First-principles data

With HSE06 (relaxed in HSE06), we obtain for F on O's site in amorphous InGaZnO4 (cooled at 270 K/ps) (at an O site originally bonded to Zn at 1.87 Å, Zn at 1.98 Å, In at 2.08 Å, In at 2.22 Å) (remark: a learned potential made the glass; not checked against measurements; one site in one model) a reaction energy of filling the O vacancy (negative if favourable) (from ½F2, charge 0 when empty and +1 when filled, Fermi level at the conduction band minimum) of -4.15 eV and a reaction energy of filling the O vacancy (negative if favourable) (from ½F2, charge +2 when empty and +1 when filled, Fermi level at the conduction band minimum) of -4.91 eV.